formula & space group & case & theory & remark & result \\
\hline
WVS2Se2 & Pm & neutral V-on-W antisite (site 2 of 2), 24-atom cell, from the pure elements & DFT (PBEsol) & doubtful: it includes the strain energy of another functional's geometry & E$_{f}$ -0.18 eV \\
Cd2Zn3S4Se & I-4m2 & (100) surface, 5.9 Å film & DFT (PBEsol) & - & mean NN distance 2.348 Å; film thickness (nucleus to nucleus) 4.304 Å; shortest interatomic distance 2.279 Å \\
NaZn$_{2}$AlSeS$_{3}$ & Cm & - & HSE06 hybrid DFT & doubtful & hole eff. mass (directional harmonic avg.) 1.037 m_e \\
ordered Ba$_{0.5}$Sr$_{0.5}$Rh$_{3}$Zn$_{2}$ & P6/mmm & - & DFT (PBEsol) & - & formation energy per atom -0.28 eV/atom \\
CaBi2ZrO6 & R3 & neutral O interstitial, 30-atom cell, from the pure elements & r2SCAN meta-GGA & - & E$_{f}$ 0.69 eV \\
ordered Cd$_{0.25}$Zn$_{0.75}$Se$_{0.125}$S$_{0.125}$Te$_{0.75}$ & Cm & - & r2SCAN meta-GGA & - & volume 28.2 Å3/atom \\
BeP2 & P41212 & (001) surface, 12.7 Å film & HSEsol & - & conduction band minimum below the vacuum level 3.87 eV \\
Sc3Ru2Co & P4/mmm & (110) surface, 8.9 Å film & HSE06 hybrid DFT & - & vacuum work function 3.92 eV \\
YTl2InBr6 & R3 & Cd substituting for In, 1 in 4 & DFT-LDA & doubtful & cell spin magnetic moment 0.000 μ_B; largest atomic spin magnetic moment 0.000 μ_B \\
Y$_{2}$ZnIn(110) surface & Fm-3m & 10.3 Å slab & MACE-MPA-0 (machine-learned potential) & - & γ$_{surf}$ 0.95 J m-2 \\
AlPS$_{4}$ & C2/m & two-dimensional (2D) nanosheet, number of layers: 1 & rVV10 & - & hole eff. mass (directional harmonic avg.) 1.212 m_e \\
SnGeSe2 & - & neutral Ge vacancy (site 1 of 2) in a sheet, 32-atom cell & vdW-DF-cx & doubtful & cell spin magnetic moment 0.478 μ_B; largest atomic spin magnetic moment 0.072 μ_B \\
HfZrCoAs(100) surface & P2$_{1}$/m & 9.9 Å slab & DFT (PBEsol) & - & density of electronic states g(E) within roughly 0.2 eV on either side of the Fermi level 0.756 states/eV per atom \\
CaPd$_{4}$In$_{2}$ & - & thin film exposing the (100) face, about 12 Å thick, orientation given in the ordered crystal's axes, with barium in place of the outermost calcium & DFT (PBEsol) & - & mean NN distance 2.685 Å; separation of the outermost nuclei along the surface normal 11.52 Å; nearest-neighbour distance from a substitution site to the rest of the slab 3.028 Å \\
BaIn$_{2}$Te$_{4}$ & P4/nbm & neutral vacant indium site (site 1 of 2), supercell of 28 atoms & DFT (PBEsol) & doubtful: the moment doesn't fit the electron count, so bands are partly filled on this k-mesh & cell spin magnetic moment 0.534 μ_B; largest atomic spin magnetic moment 0.085 μ_B \\
Ta$_{5}$NbMo$_{6}$(001) surface & Immm & 13.5 Å slab & HSE12s & - & vacuum work function 4.71 eV \\